Computed values

model SiOCH: methylated a-SiO2, 2.8 Si-CH3 nm⁻², 1.4 OH nm⁻², reaction O-[C3H9Si]* + Ru(EtCp)(NC4H4) → O-Ru(NC4H4)* + [C3H9Si]EtCp (Ru(EtCp)(NC4H4) = (ethylcyclopentadienyl)(pyrrolyl)ruthenium) at a full inhibitor layer of (dimethylamino)trimethylsilane (bound by SiMe3(NMe2) + H* → SiC3H9* + C2H7N; 0.7 per nm²), simulation cell cross-section 1.45 nm² | ωB97M-V//r²SCAN+rVV10 (remark: not checked against measurements; a higher saddle may lie on the way; from a constrained structure, not a true saddle; one patch of a glass that a learned potential made; the slab may have a lower form) | transition-state energy (relative to the separated reactants): 3.96 eV | activation barrier (from the adsorbed state): 4.74 eV